compound	space group	system	theory	remark	result
HfMoN2	Pnma	-	r²SCAN	without scattering by electrons; metallic, and in good metals electrons carry most of the heat; the lattice part leaves out scattering by electrons, so may be too high	BTE-calculated LTC along the a axis at 300 K using r2SCAN 9.58 W/m·K; BTE-calculated b-direction phonon thermal conductivity κph at 300 K in r2SCAN 22.09 W/m·K; lattice thermal conductivity κL in the c direction at 300 K from the phonon BTE with the r2SCAN functional 9.83 W/m·K; mean κ_lat at 300 K with no phonon–isotope scattering (r2SCAN phonon BTE) 14.70 W/m·K; lattice contribution to the thermal conductivity at 300 K, maximized over direction (Boltzmann equation, r2SCAN functional) 22.09 W/m·K
cadmium chloride hydroxide(10-12) surface	P6_3mc	-	r²SCAN+rVV10	perhaps lowered by a distortion	surface formation energy 0.6 J m⁻²
barium metatantalate	Pbam	-	Boltzmann equation in r²SCAN	-	ratio of coherence conductivity κc to total lattice thermal conductivity κL at 300 K (BTE with the r2SCAN functional) 10.74 %; ratio of maximum to minimum directional lattice thermal conductivity at 300 K from the Boltzmann transport equation with the r2SCAN functional 3.66; smallest principal value of the lattice thermal conductivity tensor at 300 K from the Boltzmann transport equation with r²SCAN 2.39 W/m·K; average frequency-normalised phonon linewidth at 300 K (Boltzmann transport, r2SCAN) 2.92 %; r2SCAN BTE lattice thermal conductivity at 300 K, averaged over x, y and z 4.57 W/m·K; direction-averaged κL (r2SCAN, 300 K, 20 nm grains) 3.08 W/m·K
WMo2O6	P4_2/mnm	-	r²SCAN+U	-	mean atomic volume 12 Å^3/atom
Rb2Te3	Pnma	-	perturbation theory (r²SCAN)	-	electronic dielectric constant supplied to AMSET 7.6
MnFeGaO4	Imma	-	r²SCAN+U	-	minimum optical phonon frequency at q = 0 126 cm-1
ordered Ba0.25Sr0.75TiO3	I4mm	-	HSE06, on the structure from r²SCANh, of the electrons alone, at long wavelengths	-	refractive index from the HSE06 hybrid functional 2.231; HSE06 birefringence 0.047
ordered BeSnAs1.5P0.5	C2	-	r²SCAN	-	K0 71 GPa
Er3Rh3Ga8	Immm	-	phonons alone in r²SCAN, at 300 K	-	r2SCAN electron mean free path at 300 K, including any spin-orbit correction 3.7 nm; intrinsic (phonon-limited) resistivity ρe-ph at T = 300 K (r²SCAN plus SOC correction, if any) 61.89 μΩ-cm
Hf3Si	Cmcm	spin-orbit: if heavy	Eliashberg theory (on r²SCAN's linear response, with PBEsol's spin-orbit correction)	-	coherence length ξ of the defect-free superconductor from r2SCAN, with any correction for spin-orbit interaction 320 nm; relative width of the superconducting gap distribution on the Fermi surface in r2SCAN, with any spin-orbit coupling correction 50 %; λep⟨(ħω)²⟩ 112 meV²
ScRu4Ga3	Pmmm	(112) surface	r²SCAN	-	work function φ 4.5 eV
SrSn2P2	R-3m	-	HSE06	-	net magnetic moment μ 0.0 μ_B/atom